Computed values

We ran DFT-r2SCAN on Rb₂SnSi₃O₉ (P6₃/m) (T = 300 K) and found that its κ_ph ∥ a is 2.3 W m⁻¹ K⁻¹, its b-direction phonon thermal conductivity k_ph is 2.3 W m⁻¹ K⁻¹ and its lattice thermal conductivity along the c axis is 2.9 W m⁻¹ K⁻¹. We ran r2SCAN+rVV10 on FeS (Cmme) (at 600 K) and found that its κ_ph ∥ a is 7.8 W m⁻¹ K⁻¹, its b-direction phonon thermal conductivity k_ph is 8.8 W m⁻¹ K⁻¹ and its lattice thermal conductivity along the c axis is 1.2 W m⁻¹ K⁻¹. We ran DFT-r2SCAN on Tb₄N₂Se₃ (C2/m) (T = 600 K) and found that its phononic part of the thermal conductivity is 2.4 W m⁻¹ K⁻¹, its monoisotopic lattice thermal conductivity is 2.4 W m⁻¹ K⁻¹, its phonon thermal conductivity κ_ph in grains of size 100 nm is 1.8 W m⁻¹ K⁻¹, its phonon thermal diffusivity D_ph is 1.4 mm²/s, its C_V per unit volume is 1.73 MJ/(m³ K) and its C_v-weighted anharmonic phonon linewidth as % of frequency is 2.3. When NiTe₆O₁₃ (R3̄) (T = 300 K) is calculated with r2SCAN+U, the phononic part of the thermal conductivity is 1.7 W m⁻¹ K⁻¹, the monoisotopic lattice thermal conductivity is 1.7 W m⁻¹ K⁻¹, the phonon thermal conductivity κ_ph in grains of size 100 nm is 1.3 W m⁻¹ K⁻¹, the phonon thermal diffusivity D_ph is 0.75 mm²/s, the C_V per unit volume is 2.30 MJ/(m³ K) and the C_v-weighted anharmonic phonon linewidth as % of frequency is 3.3. When olivine NaYGeO₄ (T = 300 K) is calculated with DFT-r2SCAN, the phononic part of the thermal conductivity is 5.0 W m⁻¹ K⁻¹, the monoisotopic lattice thermal conductivity is 5.1 W m⁻¹ K⁻¹, the phonon thermal conductivity κ_ph in grains of size 100 nm is 3.6 W m⁻¹ K⁻¹, the phonon thermal diffusivity D_ph is 2.2 mm²/s, the C_V per unit volume is 2.32 MJ/(m³ K) and the C_v-weighted anharmonic phonon linewidth as % of frequency is 2.0. We ran r2SCAN+U on SrVSi₂O₆ (C2/c) (T = 600 K) and found that its κ_ph ∥ a is 3.6 W m⁻¹ K⁻¹, its b-direction phonon thermal conductivity k_ph is 2.9 W m⁻¹ K⁻¹ and its lattice thermal conductivity along the c axis is 4.8 W m⁻¹ K⁻¹. When the barium thorium selenide Ba₃ThSe₇ (Imm2) (T = 300 K) is calculated with r2SCAN+rVV10, the κ_ph ∥ a is 1.8 W m⁻¹ K⁻¹, the b-direction phonon thermal conductivity k_ph is 1.4 W m⁻¹ K⁻¹ and the lattice thermal conductivity along the c axis is 1.3 W m⁻¹ K⁻¹. We ran DFT-r2SCAN on the magnesium cadmium oxide Mg₂CdO₃ (Cc) (T = 600 K) and found that its κ_ph ∥ a is 8.0 W m⁻¹ K⁻¹, its b-direction phonon thermal conductivity k_ph is 6.1 W m⁻¹ K⁻¹ and its lattice thermal conductivity along the c axis is 8.2 W m⁻¹ K⁻¹. We ran DFT-r2SCAN on the titanium sulfide Ti₂S (Pnnm) (T = 600 K) (remark: metallic, and in good metals electrons carry most of the heat; by PBEsol, their part is 8.7 W/(m K) at 300 K; the lattice part leaves out scattering by electrons, so may be too high) and found that its κ_ph ∥ a is 4.1 W m⁻¹ K⁻¹, its b-direction phonon thermal conductivity k_ph is 3.9 W m⁻¹ K⁻¹ and its lattice thermal conductivity along the c axis is 8.6 W m⁻¹ K⁻¹. We ran DFT-r2SCAN on SbB₂O₄F (P3₂) (T = 600 K) and found that its phononic part of the thermal conductivity is 1.7 W m⁻¹ K⁻¹, its monoisotopic lattice thermal conductivity is 1.7 W m⁻¹ K⁻¹, its phonon thermal conductivity κ_ph in grains of size 100 nm is 1.6 W m⁻¹ K⁻¹, its phonon thermal diffusivity D_ph is 0.53 mm²/s, its C_V per unit volume is 3.29 MJ/(m³ K) and its C_v-weighted anharmonic phonon linewidth as % of frequency is 4.7. We ran DFT-r2SCAN on BiNbO4 (C2/c) (at 300 K) and found that its κ_ph ∥ a is 1.8 W m⁻¹ K⁻¹, its b-direction phonon thermal conductivity k_ph is 1.5 W m⁻¹ K⁻¹ and its lattice thermal conductivity along the c axis is 1.9 W m⁻¹ K⁻¹. We ran DFT-r2SCAN on Na3Mg2P5O16 (P2/c) (at 600 K) and found that its phononic part of the thermal conductivity is 1.2 W m⁻¹ K⁻¹, its monoisotopic lattice thermal conductivity is 1.2 W m⁻¹ K⁻¹, its phonon thermal conductivity κ_ph in grains of size 100 nm is 1.2 W m⁻¹ K⁻¹, its phonon thermal diffusivity D_ph is 0.44 mm²/s, its C_V per unit volume is 2.81 MJ/(m³ K) and its C_v-weighted anharmonic phonon linewidth as % of frequency is 7.6.